GeInV₆ [Pm3̄] by r²SCAN → absorptive part of the interband relative permittivity at 0.5 eV 63, absorptive part of the interband relative permittivity at 0.75 eV 50, absorptive part of the interband relative permittivity at 1 eV 39, absorptive part of the interband relative permittivity at 1.25 eV 36, absorptive part of the interband relative permittivity at 1.5 eV 27, absorptive part of the interband relative permittivity at 2 eV 27
Au₂BaZn₂ [P4/nmm] by r²SCAN → absorptive part of the interband relative permittivity at 3 eV 6.5, absorptive part of the interband relative permittivity at 5 eV 5.7
MgAu5Ga [P4/mmm] by r²SCAN → absorptive part of the interband relative permittivity at 3 eV 6.8, absorptive part of the interband relative permittivity at 5 eV 4.6
CoPtSi₄Y₂ [Amm2] by r²SCAN → absorptive part of the interband relative permittivity at 0.5 eV 53, absorptive part of the interband relative permittivity at 0.75 eV 33, absorptive part of the interband relative permittivity at 1 eV 24, absorptive part of the interband relative permittivity at 1.25 eV 18, absorptive part of the interband relative permittivity at 1.5 eV 16, absorptive part of the interband relative permittivity at 2 eV 12